First-principles data

- CrCsSe2 (space group R-3m, rhombohedral): PBE formation energy from the elements -0.8 eV atom⁻¹
- SiO2 (silicon(IV) oxide) (space group Imm2, orthorhombic): PBE formation energy from the elements -2.7 eV atom⁻¹; vs experiment: SiO2 (phase not stated): formation enthalpy = -910 kJ/mol, or -3.14 eV/atom (298 K)